DFT results

[PBEsol] SrSbAsO6 (No. 149): bulk modulus = 107 GPa
[PET-OMat-S (machine-learned potential)] TaMo10 (No. 12), (100)-oriented surface, 16.8 Å thick film: surface energy = 3.1 J/m2
[HISS+SOC] Nb2W2S5Se3 (P1), Br substituting for Se (site 1 of 3), 1 in 6: density of states within about 0.4 eV of the Fermi level = 0.251 states/eV per atom
[M06-SX] BiAlF6 (No. 148): calculated widest gap near the Fermi level = 7.606 eV, calculated gap between filled and empty levels = 7.606 eV